Computed values

When Sn₂Te₃ (space group P1) (+0.5% (001) biaxial strain) is calculated with HSE06 hybrid DFT, the theoretical lowest direct bandgap is 1.020 eV, the total energy per atom referenced to zero strain is 0.196 meV/atom and the average in-plane stress (tensile positive) is 0.136 GPa.
When GaI₄Na₃ (space group I4/mmm) is calculated with PET-OMat-S (machine-learned potential), the C44 is 6.18 GPa, the νH is 0.274, the aggregate compressional wave velocity VP is 2.666 km s⁻¹, the vt (polycrystal) is 1.486 km s⁻¹ and the elastic Debye temperature θD is 149.9 K.